Within r²SCAN+rVV10, the reaction SiH3* → SiH3(g) (desorption of a radical) at a surface C atom on 4H-SiC(000-1), otherwise H-terminated (H on an adjacent C, 0.98 nm² surface cell) (remark: not checked against measurements) is found to have a reaction energy for desorption of 3.92 eV.
Within rev-vdW-DF2//r²SCAN+rVV10, the reaction H* → H(g) (desorption of a radical) at a surface As adatom on otherwise clean GaAs(111)B-2×2 (next to an unterminated As atom, 1.66 nm² supercell) (remark: not checked against measurements; the surface rearranged as it relaxed) is found to have a reaction energy for desorption of 1.34 eV.
The reaction C2H5* → C2H5(g) (desorption of a radical) at a surface N atom on H/GaN(000-1), with the reaction site excluded from the H coverage (θ(H) = 3/4, H adsorbed on a neighbouring N atom, in-plane cell area 1.05 nm²) was studied in RPBE//r²SCAN+rVV10 (remark: not checked against measurements), where its reaction energy for desorption equals 2.92 eV.
Within RPBE//r²SCAN+rVV10, the reaction CH3* → CH3(g) (desorption of a radical) at a surface P atom on H-precovered InP(001)-(2×2), reaction site excepted (one H on each dimer, a neighbouring P bears H, 1.39 nm² cell) (remark: not checked against measurements) is found to have a reaction energy for desorption of 2.71 eV.